DFT results

[DFT-r2SCAN] trigonal Ca3Mn2Cu2Sb4 (P-3m1): minimum copper–antimony bond distance d_min = 2.58 Å, minimum manganese–antimony bond distance d_min = 2.72 Å, minimum calcium–antimony bond distance d_min = 3.21 Å
[DFT-r2SCAN] tetragonal Hf4ZrRh5 (P4/mmm): minimum hafnium–rhodium bond distance d_min = 2.75 Å, minimum zirconium–rhodium bond distance d_min = 2.95 Å